First-principles data

Compound, Space group, Case, Functional, Work function φ [eV]
CsCl-type InNi, -, "(111) surface, Ni termination above In", r2SCAN, 4.49
C2OZr3, "C2/m, no. 12", "(001) surface, half a layer of CO2 termination above 3 Zr", r2SCAN, 4.47
C15 TaV2, "Fd-3m, no. 227", "(100) surface, half a layer of V termination above Ta", r2SCAN, 3.86
Al4ScY3, "P4/mmm, no. 123", "(100) surface, half a layer of Al termination above Y3Sc", r2SCAN, 3.78
BaCd2Pt, "Cmcm, no. 63", "(100) surface, BaCd2Pt termination above BaCd2Pt", r2SCAN, 2.97
Cu2LuSi2, "I4/mmm, no. 139", "(101) surface, Lu termination above Cu", r2SCAN, 2.79
La3Mg3Y2, "Immm, no. 71", "(011) surface, La termination above Y", r2SCAN, 2.97
Al3AuY, "I4mm, no. 107", "(001) surface, half a layer of Y termination above Au", r2SCAN, 3.02
Ag3Ca6Ge5, "Cm, no. 8", "(001) surface, CaGe termination above CaGe, CaGe, CaGe and Ca", r2SCAN, 3.45
LaMg3, Fm-3m, "(111) surface, ending in half a plane of Mg over Mg and Mg", r2SCAN, 3.15
Cu2HgSnTe3S, Cm, "(001) surface, ending in half a plane of Cu over 2 Te", r2SCAN+rVV10, 4.52
As3Cs2Mo3, "P-6m2, no. 187", "(21-30) surface, CsAs (out of CsAs2) termination above CsAs (out of CsMoAs), CsMo, Mo (out of MoAs) and As", r2SCAN+rVV10, 2.69
Sr3CaFe4O12, Amm2, "(011) surface, ending in half a plane of O over SrCaFe2O2, 4 O and Sr2Fe2O", r2SCAN, 5.83
AgHoPb, "P6_3mc, no. 186", "(0001) surface, Ho termination above Pb", r2SCAN, 3.12
NiS5Ta, "Cmcm, no. 63", "(010) surface, S termination above 4 S", r2SCAN+rVV10, 6.21
Cr4Nb2Si5, "Ibam, no. 72", "(010) surface, CrSi termination above Nb", r2SCAN, 4.50
FeIr3, I4/mmm, "(101) surface, ending in half a plane of Fe over Ir", r2SCAN, 4.62
CaInRh, "Pnma, no. 62", "(001) surface, Ca termination above Rh", r2SCAN, 2.99
NpAu2Si2, I4/mmm, "(103) surface, ending in Au over Si", r2SCAN, 4.24
C3Hf2Ti2, "C2/m, no. 12", "(201) surface, Ti termination above C", r2SCAN, 3.43
BaGaNi2, "R-3m, no. 166", "(10-11) surface, Ni termination above Ba", r2SCAN, 2.79
Ag6CrSiO8, I41/amd, "(001) surface, ending in 4 O over Ag", r2SCAN, 7.01
Ga3LaSr, "Cmcm, no. 63", "(130) surface, Ga termination above Ga and Sr", r2SCAN, 3.86
Ca2Pt6B, Fm-3m, "(100) surface, ending in Ca2Pt2 over Pt4B", r2SCAN, 3.55
Ir3Ge7, Im-3m, "(100) surface, ending in Ir (out of IrGe4) over half a plane of Ge, 4 Ge (out of IrGe4) and Ir4Ge4", r2SCAN, 4.69
Al8Fe4Zr, "I4/mmm, no. 139", "(101) surface, Al termination above Fe2Al2", r2SCAN, 4.25
Mn2NbTa, "P4/mmm, no. 123", "(001) surface, Nb termination above Mn", r2SCAN, 4.34
Pd3Ag2S, P4132, "(110) surface, ending in Ag2S over 2 Pd", r2SCAN, 4.52
LaCo5, Imma, "(011) surface, ending in half a plane of Co over La", r2SCAN, 2.62
CDy3Sn, "Pm-3m, no. 221", "(111) surface, half a layer of C termination above Dy3Sn", r2SCAN, 3.89
AuRuTe4, P2/m, "(100) surface, ending in Te over Te and AuRu", r2SCAN+rVV10, 5.15
Co2FeSi, Fm-3m, "(100) surface, ending in half a plane of FeSi over 2 Co", r2SCAN, 4.31